First-principles data

magnesium zinc selenide MgZnSe2 (space group No. 8), [001] axis strained by +2.4%, remaining dimensions unchanged / PET-OMat-S (machine-learned potential) / strain energy per atom 3.473 meV per atom / tension-positive uniaxial stress 1.811 GPa
intermetallic AuCuSn2 (space group No. 164), +1.6% (0001) biaxial strain, out-of-plane dimension fixed / PET-MAD-S 1.6 (machine-learned potential) / strain energy per atom 5.807 meV per atom / half-trace of the in-plane stress tensor (compression negative) 2.723 GPa
InAl2PAs2 (space group No. 44), biaxially strained by -1.2% in the (010) plane / PET-MAD-S 1.6 (machine-learned potential) / strain energy per atom 2.887 meV per atom / half-trace of the in-plane stress tensor (compression negative) -1.655 GPa
nickel thallium aluminum nitride Ni6TlAlN2 (space group No. 123), biaxially strained by +0.75% in the (001) plane / MACE-MPA-0 (machine-learned potential) / strain energy per atom 0.968 meV per atom / half-trace of the in-plane stress tensor (compression negative) 1.788 GPa
MgI2 (space group R-3m), +3% biaxial strain in the (0001) plane / LDA / strain energy per atom 10.01 meV per atom / half-trace of the in-plane stress tensor (compression negative) 1.601 GPa
scandium aluminum oxide ScAlO3 (space group No. 12), -3% uniaxial deformation along [010] / rigid-ion Morse (force field) / strain energy per atom 8.124 meV per atom / tension-positive uniaxial stress -8.518 GPa
HfZr3O8 (space group Pmm2), +2% biaxial strain in the (010) plane / PET-OMat-S (machine-learned potential) / strain energy per atom 6.900 meV per atom / half-trace of the in-plane stress tensor (compression negative) 4.462 GPa
In5P4Sb (space group R3m), -1% biaxial strain in the (0001) plane / GFN1-xTB (tight binding) / strain energy per atom 1.815 meV per atom / half-trace of the in-plane stress tensor (compression negative) -1.026 GPa
ruthenium nickel germanide RuNiGe2 (space group No. 11), biaxially strained by -1.2% in the (001) plane / PET-MAD-S 1.6 (machine-learned potential) / strain energy per atom 2.995 meV per atom / half-trace of the in-plane stress tensor (compression negative) -2.921 GPa
vanadium cobalt nickel silicide VCoNiSi6 (space group No. 107), biaxially strained by +1% in the (001) plane / MACE-MPA-0 (machine-learned potential) / strain energy per atom 1.188 meV per atom / half-trace of the in-plane stress tensor (compression negative) 1.397 GPa
3C-SiC, +1.5% uniaxial deformation along [110] / PBE / strain energy per atom 3.203 meV per atom / tension-positive uniaxial stress 6.511 GPa
InGaSb2 (space group P3m1), +2% uniaxial strain along [1-100], other dimensions held / PBE / strain energy per atom 2.781 meV per atom / tension-positive uniaxial stress 1.376 GPa
anatase (TiO2), biaxially strained by -3% in the (110) plane / r2SCAN+rVV10 / strain energy per atom 15.67 meV per atom / half-trace of the in-plane stress tensor (compression negative) -7.089 GPa
titanium osmium phosphide TiOsP (space group No. 189), biaxially strained by -2% in the (10-10) plane / vdW-DF2 / strain energy per atom 12.91 meV per atom / half-trace of the in-plane stress tensor (compression negative) -7.190 GPa
MgI2O6 (space group No. 143), +1.6% (0001) biaxial strain, out-of-plane dimension fixed / PBE+D3(BJ) / strain energy per atom 2.517 meV per atom / half-trace of the in-plane stress tensor (compression negative) 2.077 GPa
aluminum tantalum oxide AlTaO4 (space group No. 12), biaxially strained by -1.2% in the (001) plane / PBEsol (remark: doubtful) / strain energy per atom 4.667 meV per atom
h-BN (space group P63/mmc), -1% biaxial strain in the (0001) plane / optB88-vdW / strain energy per atom 6.357 meV per atom / half-trace of the in-plane stress tensor (compression negative) -11.26 GPa
Si6GeSn5 (space group Cm), +2.25% shear strain between [010] and [001] / LDA / strain energy per atom 1.047 meV per atom / shearing stress (τ) 0.561 GPa
tetragonal PbTiO3 (space group P4mm), -0.8% biaxial strain in the (110) plane / PET-MAD-S 1.6 (machine-learned potential) / strain energy per atom 0.954 meV per atom / half-trace of the in-plane stress tensor (compression negative) -1.484 GPa
GeSi2O6 (space group No. 21), biaxially strained by +2% in the (100) plane / PBEsol / strain energy per atom 5.705 meV per atom / half-trace of the in-plane stress tensor (compression negative) 3.216 GPa
beta-InGaO3, biaxially strained by +0.8% in the (001) plane / PBEsol / strain energy per atom 1.175 meV per atom / half-trace of the in-plane stress tensor (compression negative) 2.175 GPa
nickel silicide NiSi2 (space group No. 225), biaxially strained by -0.8% in the (110) plane / GFN1-xTB (tight binding) / strain energy per atom 0.488 meV per atom / half-trace of the in-plane stress tensor (compression negative) -0.585 GPa
SbVC2, sheet, +1.2% biaxial strain in its plane / PBEsol / strain energy per atom 4.362 meV per atom / average in-plane stress (tensile positive) 2.671 N/m
Na2Au2PbGe (space group Cm), +1.5% biaxial strain in the (001) plane / PET-OMAD-S (machine-learned potential) / strain energy per atom 1.871 meV per atom / half-trace of the in-plane stress tensor (compression negative) 0.911 GPa
C16 Zr2Ni (space group I4/mcm), +2% biaxial strain in the (001) plane / PET-OMAD-S (machine-learned potential) / strain energy per atom 7.644 meV per atom / half-trace of the in-plane stress tensor (compression negative) 3.357 GPa
CsScMo2O8 (space group P-3m1), -0.5% uniaxial strain along [1-100] / r2SCAN / strain energy per atom 0.099 meV per atom / tension-positive uniaxial stress -0.335 GPa
barium silver tin selenide BaAg2SnSe4 (space group No. 23), -1.5% uniaxial deformation along [001] / PBE / strain energy per atom 0.580 meV per atom / tension-positive uniaxial stress -0.400 GPa
Ti4C3N (space group No. 166), biaxially strained by -0.75% in the (0001) plane / MACE-MPA-0 (machine-learned potential) / strain energy per atom 2.139 meV per atom / half-trace of the in-plane stress tensor (compression negative) -4.580 GPa
rutile-type ZrO2, biaxially strained by +1.2% in the (001) plane / rigid-ion Morse (force field) / strain energy per atom 5.027 meV per atom / half-trace of the in-plane stress tensor (compression negative) 5.181 GPa
H2CdO2, two-dimensional structure, biaxial strain ε∥ = -1% / PET-OMat-S (machine-learned potential) / strain energy per atom 0.911 meV per atom / average in-plane stress (tensile positive) -0.682 N/m
platinum palladium nickel germanide PtPdNi2Ge4 (space group No. 6), biaxially strained by +1% in the (001) plane / PBEsol / strain energy per atom 1.905 meV per atom / half-trace of the in-plane stress tensor (compression negative) 2.062 GPa
Ti3AlC2 (space group P63/mmc), -3% biaxial strain in the (0001) plane, other dimensions held / PET-OMAD-S (machine-learned potential) / strain energy per atom 29.75 meV per atom / half-trace of the in-plane stress tensor (compression negative) -13.61 GPa